Simulation summary

With r²SCAN, we obtain for a S$_{P}$ center in ordered In$_{0.25}$Al$_{0.75}$P (P$\bar{4}$3m, #215) (chemically ordered alloy) a Bader charge of the S atom (defect charge +1) of -1.51 e.